We ran r²SCAN on Cd5OSe4 [I-4m2, #119] and found that its elastic constant C13 is 52.60 GPa, its elastic constant C33 is 59.96 GPa, its elastic constant C44 is 18.51 GPa, its Poisson's ratio (Hill average) is 0.385, its longitudinal speed of sound in a polycrystal is 3.685 km/s and its transverse speed of sound in a polycrystal is 1.593 km/s.

When Ca3Cr2O7 [I4/mmm, #139] is calculated with GGA-PBEsol (remark: not the ground state), the elastic constant C13 is 107.4 GPa, the elastic constant C33 is 282.7 GPa, the elastic constant C44 is 90.28 GPa, the largest spin moment on one atom is 1.508 μB, the Poisson's ratio (Hill average) is 0.291 and the longitudinal speed of sound in a polycrystal is 8.177 km/s.

When SrLa2SnO6 [R-3, #148] is calculated with WC, the elastic constant C13 is 39.08 GPa, the elastic constant C33 is 135.3 GPa, the elastic constant C44 is 37.08 GPa, the Poisson's ratio (Hill average) is 0.285, the longitudinal speed of sound in a polycrystal is 5.100 km/s and the transverse speed of sound in a polycrystal is 2.796 km/s.

We ran r²SCAN on Mg2Co3Ga [R-3m, #166] and found that its elastic constant C13 is 53.42 GPa, its elastic constant C33 is 233.9 GPa, its elastic constant C44 is 54.84 GPa, its largest spin moment on one atom is 1.609 μB, its Poisson's ratio (Hill average) is 0.257 and its longitudinal speed of sound in a polycrystal is 5.948 km/s.

When Hf2Sn2S7Se [P3m1, #156] is calculated with rVV10, the elastic constant C13 is 13.12 GPa, the elastic constant C33 is 37.37 GPa, the elastic constant C44 is 9.27 GPa and the Poisson's ratio (Hill average) is 0.251.

We ran r²SCAN on Ir2CuAl [P4/mmm, #123] and found that its elastic constant C13 is 203.7 GPa, its elastic constant C33 is 366.0 GPa, its elastic constant C44 is 153.4 GPa, its Poisson's ratio (Hill average) is 0.311, its longitudinal speed of sound in a polycrystal is 5.191 km/s and its transverse speed of sound in a polycrystal is 2.719 km/s.

We ran GGA-PBEsol on iodide of Millon's base (Hg2NI) and found that its elastic constant C13 is 39.85 GPa, its elastic constant C33 is 98.23 GPa, its elastic constant C44 is 8.14 GPa, its Poisson's ratio (Hill average) is 0.395, its longitudinal speed of sound in a polycrystal is 3.018 km/s and its transverse speed of sound in a polycrystal is 1.257 km/s.

When ZrTiPd2Si2 [P-4m2, #115] is calculated with GGA-PBEsol, the elastic constant C13 is 126.5 GPa, the elastic constant C33 is 212.4 GPa, the elastic constant C44 is 77.97 GPa, the Poisson's ratio (Hill average) is 0.323, the longitudinal speed of sound in a polycrystal is 6.049 km/s and the transverse speed of sound in a polycrystal is 3.090 km/s.

When Zr2CdAl [P4/mmm, #123] is calculated with GGA-PBEsol, the elastic constant C13 is 82.64 GPa, the elastic constant C33 is 137.7 GPa, the elastic constant C44 is 80.97 GPa, the Poisson's ratio (Hill average) is 0.310, the longitudinal speed of sound in a polycrystal is 4.876 km/s and the transverse speed of sound in a polycrystal is 2.556 km/s.

When LaRuMnSi2 [I-4m2, #119] is calculated with r²SCAN, the elastic constant C13 is 81.98 GPa, the elastic constant C33 is 159.8 GPa, the elastic constant C44 is 97.29 GPa, the largest spin moment on one atom is 3.218 μB, the orbital moment of the most magnetic element is 0.022 μB and the Poisson's ratio (Hill average) is 0.233.

We ran LDA on Co4Pt5Cu [P4/mmm, #123] and found that its elastic constant C13 is 205.2 GPa, its elastic constant C33 is 356.5 GPa, its elastic constant C44 is 147.2 GPa, its largest spin moment on one atom is 1.809 μB, its magnetocrystalline anisotropy (positive for an easy axis) is 0.643 meV/atom and its magnetocrystalline anisotropy per volume (positive for an easy axis) is 8.130 MJ/m³.

When MoAu5 [P-62m] is calculated with GGA-PBEsol, the elastic constant C13 is 133.0 GPa, the elastic constant C33 is 283.0 GPa, the elastic constant C44 is 37.11 GPa, the largest spin moment on one atom is 0.687 μB, the Poisson's ratio (Hill average) is 0.371 and the longitudinal speed of sound in a polycrystal is 3.845 km/s.

When Ti2CrIr2NiIn2 [P-4m2, #115] is calculated with LDA, the elastic constant C13 is 189.1 GPa, the elastic constant C33 is 250.8 GPa, the elastic constant C44 is 97.20 GPa, the largest spin moment on one atom is 1.374 μB, the magnetocrystalline anisotropy (positive for an easy axis) is -0.057 meV/atom and the magnetocrystalline anisotropy per volume (positive for an easy axis) is -0.624 MJ/m³.

When Cu3NbSeTe3 [R3m, #160] is calculated with r²SCAN, the elastic constant C13 is 18.88 GPa, the elastic constant C33 is 60.21 GPa, the elastic constant C44 is 23.53 GPa, the Poisson's ratio (Hill average) is 0.227, the longitudinal speed of sound in a polycrystal is 3.330 km/s and the transverse speed of sound in a polycrystal is 1.979 km/s.

We ran r²SCAN on CTi2 [P-3m1] and found that its elastic constant C13 is 44.42 GPa, its elastic constant C33 is 275.1 GPa, its elastic constant C44 is 19.42 GPa and its Poisson's ratio (Hill average) is 0.323.

When Mg2LaSbO6 [R3, #146] is calculated with r²SCAN, the elastic constant C13 is 69.10 GPa, the elastic constant C33 is 195.9 GPa, the elastic constant C44 is 61.32 GPa, the Poisson's ratio (Hill average) is 0.279, the longitudinal speed of sound in a polycrystal is 6.261 km/s and the transverse speed of sound in a polycrystal is 3.466 km/s.

We ran r²SCAN on VGe2 [I4/mmm] and found that its elastic constant C13 is 74.82 GPa, its elastic constant C33 is 295.5 GPa, its elastic constant C44 is 150.9 GPa, its Poisson's ratio (Hill average) is 0.186, its longitudinal speed of sound in a polycrystal is 6.294 km/s and its transverse speed of sound in a polycrystal is 3.907 km/s.

When VCu3 [P6_3/mmc, #194] is calculated with HISS (remark: not the ground state), the elastic constant C13 is 53.15 GPa, the elastic constant C33 is 205.4 GPa, the elastic constant C44 is 36.98 GPa, the largest spin moment on one atom is 2.506 μB, the Poisson's ratio (Hill average) is 0.316 and the longitudinal speed of sound in a polycrystal is 4.759 km/s.

When Ni4Cu5 [I4/mmm, #139] is calculated with r²SCAN, the elastic constant C13 is 153.8 GPa, the elastic constant C33 is 237.1 GPa, the elastic constant C44 is 107.5 GPa, the largest spin moment on one atom is 0.472 μB, the Poisson's ratio (Hill average) is 0.328 and the longitudinal speed of sound in a polycrystal is 5.476 km/s.

When Zr2Sn2S7Se [P3m1, #156] is calculated with rVV10, the elastic constant C13 is 13.50 GPa, the elastic constant C33 is 37.53 GPa, the elastic constant C44 is 9.33 GPa and the Poisson's ratio (Hill average) is 0.254.

We ran HSE12 on SrPb2Te3 [P-3m1, #164] (keeping the SrSn2Te3 lattice) and found that its elastic constant C13 is 38.39 GPa, its elastic constant C33 is 69.38 GPa, its elastic constant C44 is 42.82 GPa, its Poisson's ratio (Hill average) is 0.270, its longitudinal speed of sound in a polycrystal is 3.398 km/s and its transverse speed of sound in a polycrystal is 1.909 km/s.

We ran GGA-PBEsol on vanadium monosulfide [I4_1md, #109] (keeping the NbS lattice) and found that its elastic constant C13 is 35.31 GPa, its elastic constant C33 is 165.2 GPa, its elastic constant C44 is 63.99 GPa, its Poisson's ratio (Hill average) is 0.178, its longitudinal speed of sound in a polycrystal is 6.134 km/s and its transverse speed of sound in a polycrystal is 3.839 km/s.

We ran rVV10 on TaMnPd6 [P4/mmm] and found that its elastic constant C13 is 139.5 GPa, its elastic constant C33 is 252.7 GPa, its elastic constant C44 is 108.0 GPa, its largest spin moment on one atom is 4.117 μB, its orbital moment of the most magnetic element is 0.021 μB and its Poisson's ratio (Hill average) is 0.301.

We ran r²SCAN on CdHg3Zn4S8 [P3m1, #156] and found that its elastic constant C13 is 47.14 GPa, its elastic constant C33 is 125.2 GPa, its elastic constant C44 is 18.83 GPa, its Poisson's ratio (Hill average) is 0.350, its longitudinal speed of sound in a polycrystal is 4.106 km/s and its transverse speed of sound in a polycrystal is 1.973 km/s.